We ran r²SCAN+rVV10 on the fluorite-type NiSi2 (111)/orthorhombic RuSb2 (010) interface (remark: this method failed a lab check: work of separation) and found that its work of separation W_sep is 1.57 J/m^2.
When Pd(001) on Ca-ended CaTiO3(010) (orthorhombic perovskite structure) is calculated with r²SCAN+rVV10 (remark: this method failed a lab check: a work of adhesion's change between two substrates), the work of separation W_sep is 1.23 J/m^2, the Wad (capped at 2γ_metal) is 1.23 J/m^2 and the Young's contact angle is 115 deg.
When the cubic Tl2PtCl6 (110)/tetragonal SnO2 (110) interface is calculated with r²SCAN+rVV10, the work of separation W_sep is 0.385 J/m^2, the minimum atom–atom distance between film and substrate is 2.44 Å and the dipole potential step across the interface is 0.143 eV.
When R-3m B6As(10-11) on Imma Zn2SnO4(100) [spinel (110)] is calculated with r²SCAN+rVV10, the work of separation W_sep is 2.25 J/m^2, the minimum atom–atom distance between film and substrate is 1.43 Å and the dipole potential step across the interface is 0.966 eV.
We ran r²SCAN+rVV10 on the cubic K2Se (111)/hexagonal MoTe2 (0001) interface and found that its work of separation W_sep is 0.230 J/m^2, its minimum atom–atom distance between film and substrate is 3.43 Å and its dipole potential step across the interface is -0.956 eV.
When the tetragonal ZnF2 (110)/half-Heusler TmNiSb (110) interface is calculated with r²SCAN+rVV10, the work of separation W_sep is 1.18 J/m^2, the minimum atom–atom distance between film and substrate is 2.17 Å and the dipole potential step across the interface is 1.39 eV.
When Cm AlGa3N4(010) [wurtzite (11-20)] on I41/amd ZrSiO4(110) is calculated with r²SCAN+rVV10, the work of separation W_sep is 1.15 J/m^2, the minimum atom–atom distance between film and substrate is 1.74 Å and the dipole potential step across the interface is -0.0927 eV.
We ran r²SCAN+rVV10 on the cubic Rb3AuO (110)/fluorite CaF2 (110) interface and found that its work of separation W_sep is 0.629 J/m^2, its minimum atom–atom distance between film and substrate is 2.23 Å and its dipole potential step across the interface is -1.94 eV.